DFT results

At the DFT-HSE06 level, WO8P2 (Pnma, #62) shows a calculated direct band gap of 3.64 eV, a calculated band gap in the presence of spin-orbit coupling of 3.62 eV and a calculated min. direct gap (incl. SOC) of 3.62 eV.